Computed values

Q: What does r²SCAN+rVV10 with HSE06 band edges give for a WC(11-20) contact to Nb2O5(100) (remark: this method failed a lab check: a barrier's change between two metals on one substrate)?
A: The barrier height Φ_Bn is 0.28 eV and the barrier height Φ_Bp is 3.83 eV.

Task: estimate the r²SCAN with HSE06 band edges result for a MgEr/AlGaN2(000-1) stack (remark: this method failed its lab check; 4f levels left out).
Answer: barrier height Φ_Bn 1.30 eV and barrier height Φ_Bp 2.88 eV

Task: estimate the r²SCAN with HSE06 band edges result for a CoSi/AlSb(110) stack (remark: this method failed a lab check: a barrier's change between two contacts on one III–V crystal; this method failed a lab check: a barrier's change between two nitrides or other such compounds on Si or Ge).
Answer: barrier height Φ_Bn 0.89 eV and barrier height Φ_Bp 0.68 eV

Q: What does r²SCAN+rVV10 with HSE06 band edges give for a Hf3Si2(110) contact to CdP2(100) (remark: this method failed a lab check: a barrier's change between two metals on one substrate)?
A: The barrier height Φ_Bn is 0.97 eV and the barrier height Φ_Bp is 1.15 eV.

Task: estimate the r²SCAN with HSE06 band edges result for an Er3Si5/Si(110) stack, with interfacial Be (remark: this method failed its lab check; 4f levels left out).
Answer: barrier height Φ_Bn 0.34 eV and barrier height Φ_Bp 0.78 eV

Task: estimate the r²SCAN with HSE06 band edges result for a TiP/SiGe(110) stack (remark: this method failed its lab check).
Answer: barrier height Φ_Bn 0.68 eV and barrier height Φ_Bp 0.36 eV

Q: What does r²SCAN+rVV10 with HSE06 band edges give for a Ra(110) contact to GaP(110) (remark: this method failed a lab check: a barrier's change between two metals on one substrate)?
A: The barrier height Φ_Bn is 0.84 eV and the barrier height Φ_Bp is 1.37 eV.

Q: What does r²SCAN with HSE06 band edges give for Ta2Si on Si(111), with segregated Zn (remark: this method failed its lab check)?
A: The barrier height Φ_Bn is 0.54 eV and the barrier height Φ_Bp is 0.58 eV.

Q: What does r²SCAN+rVV10 with HSE06 band edges give for monolayer WSe2 on Au(111) (remark: this method failed a lab check: a barrier's change between two contacts, against spectra)?
A: The barrier height Φ_Bn is 0.925 eV and the barrier height Φ_Bp is 0.824 eV.

Q: What does r²SCAN with HSE06 band edges give for a Ca3Au/InGaP2(001) stack (remark: this method failed its lab check)?
A: The barrier height Φ_Bn is 0.55 eV and the barrier height Φ_Bp is 1.18 eV.

Task: estimate the r²SCAN with HSE06 band edges result for a Mo3Os/ZnO(10-10) stack (remark: this method failed its lab check).
Answer: barrier height Φ_Bn -0.08 eV and barrier height Φ_Bp 2.58 eV

Task: estimate the r²SCAN+rVV10 with HSE06 band edges result for the Ni(111)–Ta2O5(100) (B-type pentoxide structure) interface.
Answer: barrier height Φ_Bn 1.02 eV

Task: estimate the r²SCAN with hybrid band edges result for the a-Zr0.9Dy0.1O1.95–GaN interface (remark: a learned potential made the glass; this method failed a lab check: barrier for electrons; 4f levels left out).
Answer: conduction band offset (barrier for electrons) 1.257 eV

Q: What does r²SCAN with HSE06 band edges give for a Zn/AlSb(001) stack (remark: this method failed a lab check: a barrier's change between two contacts on one III–V crystal; this method failed a lab check: a barrier's change between two nitrides or other such compounds on Si or Ge)?
A: The barrier height Φ_Bn is 1.10 eV and the barrier height Φ_Bp is 0.47 eV.

Q: What does r²SCAN+rVV10 with HSE06 band edges give for the Ni(111)–Mg2SiO4(100) (olivine structure) interface?
A: The barrier height Φ_Bn is 3.76 eV.

Task: estimate the r²SCAN+rVV10 with HSE06 band edges result for a CoPt(001) contact to SrBi2Ta2O9(100) (remark: this method failed a lab check: a barrier's change between two metals on one substrate).
Answer: barrier height Φ_Bn 0.80 eV and barrier height Φ_Bp 2.93 eV

Q: What does r²SCAN+rVV10 with HSE06 band edges give for a Mo2GaC(0001) contact to K2SiF6(110) (remark: this method failed a lab check: a barrier's change between two metals on one substrate)?
A: The barrier height Φ_Bn is 2.70 eV and the barrier height Φ_Bp is 7.50 eV.

Q: What does r²SCAN with HSE06 band edges give for a NbPtSi/AlGaN2(000-1) stack (remark: this method failed its lab check)?
A: The barrier height Φ_Bn is 1.80 eV and the barrier height Φ_Bp is 2.38 eV.

Q: What does r²SCAN with HSE06 band edges give for a Hf2Ga/InP(001) stack (remark: this method failed its lab check)?
A: The barrier height Φ_Bn is 0.31 eV and the barrier height Φ_Bp is 1.03 eV.

Q: What does r²SCAN+rVV10 with HSE06 band edges give for monolayer α-In2Se3 (octahedral In down) on Pt3Sn(111) (remark: this method failed a lab check: a barrier's change between two contacts, against spectra)?
A: The barrier height Φ_Bn is -0.328 eV and the barrier height Φ_Bp is 1.865 eV.

Task: estimate the r²SCAN with HSE06 band edges result for a VIr/AlAs(001) stack (remark: this method failed its lab check).
Answer: barrier height Φ_Bn 0.74 eV and barrier height Φ_Bp 1.25 eV

Task: estimate the r²SCAN+rVV10 with HSE06 band edges result for a TaN(110) contact to ML phosphorene (remark: the sheet didn't stay whole; this method failed a lab check: a barrier's change between two contacts, against spectra).
Answer: barrier height Φ_Bn 0.598 eV and barrier height Φ_Bp 0.919 eV

Q: What does r²SCAN+rVV10 with HSE06 band edges give for a ScNi2(100) contact to Ba2ZrO4(001) (remark: this method failed a lab check: a barrier's change between two metals on one substrate)?
A: The barrier height Φ_Bn is 0.40 eV and the barrier height Φ_Bp is 4.21 eV.

Q: What does r²SCAN+rVV10 with HSE06 band edges give for the CuAu(101)–GaN(10−10) (wurtzite structure) interface?
A: The barrier height Φ_Bn is 1.65 eV.

Q: What does r²SCAN with HSE06 band edges give for a NiAl/N-terminated diamond(111) stack (remark: this method failed its lab check)?
A: The barrier height Φ_Bn is 0.91 eV and the barrier height Φ_Bp is 4.39 eV.

Q: What does r²SCAN+rVV10 with HSE06 band edges give for the Ag(001)–NaF(110) (rock salt structure) interface?
A: The barrier height Φ_Bn is 3.69 eV.

Task: estimate the r²SCAN+rVV10 with HSE06 band edges result for a Ta2Se contact to ML ZrS3 (remark: this method failed a lab check: a barrier's change between two contacts, against spectra).
Answer: barrier height Φ_Bn 0.115 eV and barrier height Φ_Bp 1.909 eV

Q: What does r²SCAN+rVV10 with HSE06 band edges give for a PdCoO2(0001) contact to CdAs2O6(10-12) (remark: this method failed a lab check: a barrier's change between two metals on one substrate)?
A: The barrier height Φ_Bn is 0.68 eV and the barrier height Φ_Bp is 3.54 eV.

Task: estimate the r²SCAN with HSE06 band edges result for a WSi2/Ge(110) stack.
Answer: barrier height Φ_Bn 0.57 eV and barrier height Φ_Bp 0.09 eV

Q: What does r²SCAN with HSE06 band edges give for a LaPt2/Si(111) stack (remark: this method failed its lab check)?
A: The barrier height Φ_Bn is 0.68 eV and the barrier height Φ_Bp is 0.44 eV.

Task: estimate the r²SCAN+rVV10 with HSE06 band edges result for the CuZn(110)–HfSiO4(100) (zircon structure) interface.
Answer: barrier height Φ_Bn 2.58 eV

Task: estimate the r²SCAN with HSE06 band edges result for Fe3Si on BAs(001) (remark: this method failed a lab check: a barrier's change between two contacts on one III–V crystal; this method failed a lab check: a barrier's change between two nitrides or other such compounds on Si or Ge).
Answer: barrier height Φ_Bn 1.33 eV and barrier height Φ_Bp 0.43 eV